PBEsol run on KNa3GeNb2TeO12 (space group C2/m) finished: shear modulus G = 78 GPa, modulus of elasticity in tension = 193 GPa
r2SCAN+rVV10 run on tetragonal TlSe2 (space group I4/mcm, #140) finished: net magnetic moment μ = 0.00 Bohr magnetons per atom
r2SCAN run on Co7Ge (space group C2/m), (11-1) surface finished: workfunction = 4.78 eV
r2SCAN+rVV10 run on monoclinic Cu2CdIn2Se5 (space group Cm, #8) finished: volumetric mass density = 5.73 g/cm^3, energy above the convex hull of competing phases = 11 meV/atom, E_coh per atom = 3.39 eV atom⁻¹